DFT results

We ran rev-vdW-DF2 on an ultrathin sheet of PtTaTe5 [#63] (1-layer) (remark: doubtful) and found that its work function φ is 4.97 eV.
We ran LDA on LaAu2Ag2 [I4/mmm] (remark: doubtful: it includes the strain energy of another functional's geometry) and found that its formation energy per atom is -0.40 eV/atom.
We ran PBEsol on LaNi4Sn2Y [#187] (remark: without LO-TO splitting) and found that its highest phonon wavenumber at q = 0 (without LO–TO splitting) is 217 cm^-1.
When CoCu3 [P-6m2] is calculated with r2SCAN, the polycrystalline P-wave velocity is 5.271 km s⁻¹, the v_t (polycrystal) is 2.621 km s⁻¹ and the Debye temperature from elastic constants is 389.9 K.
When Co4Fe4Ni5 [#87] is calculated with PBEsol, the net magnetization is 1.55 μB/atom.
When the (100) surface of TaNb2Ge2 [P4/mbm] (10.2 Å film) is calculated with HSEsol (remark: doubtful: it includes the strain energy of another functional's geometry), the surface energy σ is 2.50 J m⁻².
We ran PBEsol on Ag2AuBi2FrK2 [#12] and found that its hole conductivity effective mass (directional harmonic mean) is 0.298 m_0, its G_Hill is 11.17 GPa, its Hill-averaged Young's modulus is 28.24 GPa, its ω_max(Γ) of the simulation cell is 174.0 cm^-1, its E_mix (ref. FrK2Au3Bi2 and FrK2Ag3Bi2, both R-3m) is -5.457 meV/atom and its isotropic Poisson ratio (VRH) is 0.265.
When spinel Cu2GeO4 [#141] is calculated with PBEsol (remark: doubtful: it relaxed to a cell whose proportions differ from the given one's by over 8%), the computed largest gap near E_F is 0.279 eV and the computed energy separation between the highest filled and lowest empty states is 0.000 eV.
We ran PBEsol on Cu2SiSSe2 [Cmc21] and found that its cell volume per atom is 19.0 Å3/atom.
When F6FeLiRa [#149] is calculated with EV93, the largest on-site spin moment is 4.192 Bohr magnetons.
When a (010) thin film of AlIn2Ir2NiTi3 (slab thickness of about 13 Å, indexed in the ordered cell, In atoms nearest the surface replaced with Ga) is calculated with LDA, the computed E_gap is 0.00 eV.
When a (110)-oriented surface of Pd3Se4Tl2 [#69] (10.8 Å slab) is calculated with LAK (remark: doubtful: it includes the strain energy of another functional's geometry), the surface energy σ is 0.62 J m⁻².
We ran HSE06 on GeN8Si4Sn [#82] and found that its computed largest gap near E_F is 4.181 eV and its computed energy separation between the highest filled and lowest empty states is 4.181 eV.
When a substitutional bismuth impurity at the aluminum site in B2 RuAl (1 in 16) is calculated with HSE06, the substitution energy is 2.29 eV.
When neutral V_Si (site 1 of 13) in Si13Sn3 [#160] (supercell of 48 atoms, under silicon-rich conditions) is calculated with SevenNet-0 (machine-learned potential), the defect formation enthalpy ΔH_f is 0.22 eV.
When a (100)-oriented surface of AgAuPd [#5] (9.2 Å slab) is calculated with HSE06 (remark: doubtful), the density of electronic states g(E) within roughly 0.2 eV on either side of the Fermi level is 0.252 states/eV per atom.
We ran RS-DDH on Cl substituting for Br in Rb2PdI2Br4 [I4/mmm] (1 in 16) and found that its computed largest gap near E_F is 1.306 eV and its computed energy separation between the highest filled and lowest empty states is 1.306 eV.
When VSe (vanadium(II) selenide) [#62] is calculated with r2SCAN, the formation energy per atom is -0.68 eV/atom.
When C3N2Zr8 [#12] is calculated with LDA, the density of electronic states g(E) within roughly 0.4 eV on either side of the Fermi level is 0.415 states/eV per atom.
We ran LDA on YGaI2Cl2 [P-1] and found that its cell volume per atom is 32.1 Å3/atom.
We ran HISS on Cu_Zn in AuInScZn [#216] (1 out of 8) and found that its density of electronic states g(E) within roughly 0.4 eV on either side of the Fermi level is 0.234 states/eV per atom.
When S_O (site 3 of 3) in double perovskite Ca2NiO6W (1 out of 24) is calculated with AK13, the cell spin magnetic moment is 8.001 Bohr magnetons and the largest on-site spin moment is 1.682 Bohr magnetons.
When a (11-20)-oriented surface of As2Ga3InN2 [#160] (9.1 Å slab) is calculated with HSE06, the computed smallest valence-to-conduction band gap at the same k-point is 0.544 eV.
We ran PBEsol on neutral V_Cd in CdS3SeZn3 [#156] (32-atom simulation cell) (remark: doubtful: the moment doesn't fit the electron count, so bands are partly filled on this k-mesh) and found that its cell spin magnetic moment is 0.572 Bohr magnetons and its largest on-site spin moment is 0.080 Bohr magnetons.
When a (101)-oriented surface of Ag4CuLa5 [#123] (3.6 Å slab) is calculated with PBEsol, the surface energy σ is 1.12 J m⁻².
When neutral Ba_La in Ba4LaMg5 [#123] (40-atom simulation cell) is calculated with mTASK, the density of electronic states g(E) within roughly 0.4 eV on either side of the Fermi level is 0.792 states/eV per atom.
When a (100)-oriented surface of BaCuGe3 [#107] (6.8 Å slab) is calculated with HSE12s+SOC, the computed E_gap is 0.00 eV.
When P_C (site 1 of 2) in C6Ti5Zr [#12] (1 out of 18) is calculated with r2SCAN, the substitution energy is 0.73 eV.
When Hf_Zr (7-fold site) in CoSi3Zr3 [#12] (1 out of 18) is calculated with PBEsol, the density of electronic states g(E) within roughly 0.4 eV on either side of the Fermi level is 0.546 states/eV per atom.
We ran HSE06 on a (001)-oriented surface of Al2MoO6 [#136] (12.9 Å slab) and found that its computed smallest valence-to-conduction band gap at the same k-point is 2.697 eV.
When a (11-20)-oriented surface of CoFeNi2 [#164] (4.9 Å slab) is calculated with HSE06 (remark: doubtful: the run may have ended in a false, metastable or unconverged electronic or spin state), the density of electronic states g(E) within roughly 0.2 eV on either side of the Fermi level is 0.152 states/eV per atom and the degree of spin polarisation around E_F is 61.25 %.
We ran MS1 on Pb_Ti (7-fold site) in Se4Ti5 [#87] (1 out of 15) (remark: doubtful: it includes the strain energy of another functional's geometry) and found that its substitution energy is 3.37 eV.